* LiCuScF$_6$ in #102: DFT-r2SCAN NN Cu–F separation 1.91 Å, NN Li–F separation 1.97 Å, NN Sc–F separation 1.99 Å
* CsSi(P$_2$O$_7$)F in #4: DFT-r2SCAN ratio of bulk modulus to shear modulus 1.71, v$_l$ 4.66 km s⁻¹, shear wave velocity 2.67 km s⁻¹, mean sound speed 2.97 km s⁻¹, Debye temp. 362 K, glass limit of κ$_{lat}$ 0.93 W m-1 K-1
* LaSbS$_3$ in #62: DFT-r2SCAN n(S 3p) per atom summed over filled states 4.7, occupied S 3p band center relative to the valence band maximum -2.48 eV
* FeRhPt$_3$ in #63: DFT-r2SCAN site-projected magnetic moment of Fe 3.49 μ_B, site-projected magnetic moment of Rh 0.93 μ_B
* InGa2Te4 in I-42m: r²SCAN+rVV10 enthalpy of formation -0.30 eV per atom
* Ba$_3$PbBi$_6$Se$_{13}$ in #11: r²SCAN+rVV10 NN Bi–Se separation 2.71 Å, NN Pb–Se separation 3.00 Å, NN Ba–Se separation 3.27 Å
* Sc$_3$Zr in #194: DFT-r2SCAN bare plasma frequency ω$_{pl}$ 2.82 eV, RMS Fermi velocity 2.54 ×10⁵ m/s, ρ$_0$ × λ 17.2 ×10⁻¹⁶ Ω m², min. plasma freq. 2.03 eV, largest intraband plasma frequency 3.95 eV, figure of merit ρλ along the optimal transport axis 9.36 ×10⁻¹⁶ Ω m²
* Rb$_6$MgF$_8$ in #225: DFT-r2SCAN NN Mg–F separation 2.05 Å, NN Rb–F separation 2.73 Å